First-principles data

crystal & space group & case & theory & result \\
\hline
graphite (carbon) & P6$_3$/mmc & (0001) in-plane biaxial strain of +2.4%, no out-of-plane cell relaxation & rev-vdW-DF2 & strain energy 35.42 meV per atom; mean in-plane stress (negative in compression) 26.77 GPa \\
beta1-Cu3Al & Fm-3m & +2.4% biaxial strain in the (001) plane & PET-OMat-S (machine-learned potential) & strain energy 2.314 meV per atom; mean in-plane stress (negative in compression) 1.467 GPa \\
antifluorite disodium selenide & Fm$\bar{3}$m & +1% (111) biaxial strain & PBE+D3(BJ) & strain energy 0.458 meV per atom; mean in-plane stress (negative in compression) 0.531 GPa \\
beta-strontium carbodiimide & - & +1.6% (0001) biaxial strain & PET-OMAD-S (machine-learned potential) & strain energy 2.233 meV per atom; mean in-plane stress (negative in compression) 1.312 GPa \\
ordered Mg$_{0.5}$Zn$_{0.5}$O & R$\bar{3}$m & -1.5% (11$\bar{2}$0) biaxial strain & DFT (PBEsol) & strain energy 4.941 meV per atom; mean in-plane stress (negative in compression) -5.359 GPa \\
rutile stannic oxide & - & under uniaxial strain of +0.5% in the [001] direction & DFT (PBEsol) & strain energy 0.264 meV per atom; uniaxial stress (tension positive) 1.469 GPa \\
zinc-blende aluminium phosphide & - & under uniaxial strain of +1% in the [001] direction & GFN1-xTB (tight binding) & strain energy 0.464 meV per atom; uniaxial stress (tension positive) 0.676 GPa \\
zinc(II) oxide & - & under uniaxial strain of -2% in the [0001] direction & Tersoff (force field) & strain energy 2.184 meV per atom; uniaxial stress (tension positive) -2.953 GPa \\